First-principles data

Task: estimate the G0W0@ωB97X-D3(BJ)//ωB97X-D3(BJ) result for gaseous TeH(SiMe3) (name: hydrido(trimethylsilyl)tellurium) (remark: not checked against measurements).
Answer: IE of occupied level 8, numbered from the top with degenerate levels merged 15.7 eV, IE of occupied level 9, numbered from the top with degenerate levels merged 19.3 eV, IE of occupied level 10, numbered from the top with degenerate levels merged 22.3 eV and IE of occupied level 11, numbered from the top with degenerate levels merged 23.2 eV

Task: estimate the rev-vdW-DF2 result for Al(C2H5)F2_ads → Al(C2H5)F_ads + F_ads on aluminum-terminated NiAl(100).
Answer: breaking Al-F bond distance at the TS 3.09 Å, magnitude of the imaginary vibrational wavenumber at the saddle point, slab kept rigid 53 cm^-1, Bader charge on the adsorbate in the transition state (net) -1.55 e and zero-point energy contribution to the forward activation barrier -0.02 eV

Task: estimate the DD-r2SCAN result for a V_Ge-P_Si pair in zinc-blende SiGe (atomically ordered alloy, net magnetization 0 μB/cell (q = -1), 1 μB/cell (q = -2)) (remark: the same atoms are lower as another defect; such values missed their lab check).
Answer: lattice relaxation energy in charge state -1, starting from the relaxed structure of charge state -2 0.16 eV, SHR in charge state -1, from the geometry of charge state -2 11, effective vibrational quantum ħΩ at charge -1 along the generalized coordinate Q between charge states -1 and -2 15 meV, lattice relaxation energy in charge state -2, starting from the relaxed structure of charge state -1 0.11 eV, SHR in charge state -2, from the geometry of charge state -1 9.9 and effective vibrational quantum ħΩ at charge -2 along the generalized coordinate Q between charge states -1 and -2 11 meV

Task: estimate the r²SCAN result for an In atom (bonded to 6 O; 3.88 Å from the defect) at an O vacancy (charge +2; the missing O was bonded to 2 In, 1 Ga and 1 Zn; nearest metals In at 2.3 Å, Zn at 2.3 Å, In at 2.9 Å, Ga at 2.9 Å and Ga at 3.4 Å) in amorphous In-Ga-Zn oxide (In:Ga:Zn = 2:3:1) (remark: such values missed their lab check, which had only other elements; a learned potential made the glass).
Answer: ¹¹⁵In C_Q -147 MHz and electric field gradient asymmetry parameter 0.54